compound; symmetry; system; functional; remark; result
YV₂Ru₃; P4/mmm, no. 123; under 6 GPa pressure; r2SCAN; -; average volume per atom 15.0 Å³ per atom
NbSe2; C2/m; -; TASK; -; density of electronic states g(E) within roughly 0.4 eV on either side of the Fermi level 0.503 states/eV per atom
HfZrTi₂Nb₄Ge₄; Amm2, no. 38; uniaxial strain ε = -1% along [100]; PBEsol; -; "density of electronic states g(E) within roughly 0.4 eV on either side of the Fermi level 0.542 states/eV per atom; elastic strain energy 1.681 meV per atom; σ_uniaxial (tensile > 0) -2.967 GPa"
VMnIrRh; Pmmm, no. 47; -; r2SCAN+SOC; doubtful; net spin moment 0.48 μB/atom
TiN; P6₃/mmc, no. 194; under 1.5 GPa pressure; WC; -; density of electronic states g(E) within roughly 0.2 eV on either side of the Fermi level 0.458 states/eV per atom
InGa₃BAs₅; R3m, no. 160; under 8 GPa pressure; GFN1-xTB (tight binding); -; average volume per atom 20.1 Å³ per atom
Ag₃BiSe₄; I4̄2m, no. 121; (001)-plane biaxial strain: -1.2%; MVS; -; density of electronic states g(E) within roughly 0.2 eV on either side of the Fermi level 0.440 states/eV per atom
GaIn₅As₃Sb₃; Pmm2, no. 25; uniaxial strain ε = +2.4% along [100]; HSE06; -; calculated Eg^dir 0.236 eV
Hf₂Cr₂AlC₃; P6₃/mmc, no. 194; -; r2SCAN; -; "density of electronic states g(E) within roughly 0.4 eV on either side of the Fermi level 0.297 states/eV per atom; spin polarization near the Fermi level 32.78 %; maximum local spin moment 2.242 Bohr magnetons"
Cd₄GeSiO₈; P2/m, no. 10; -; MGGAC; doubtful; orientationally averaged effective hole mass (harmonic average) 2.707 m₀
Sc₅Al; P6̄2m, no. 189; -; OFR2; -; average volume per atom 22.5 Å³ per atom
Mn₄NiC₂As; P6̄m2, no. 187; (112̄0)-plane biaxial strain: +1.6%; HSE06; -; net spin moment 1.45 μB/atom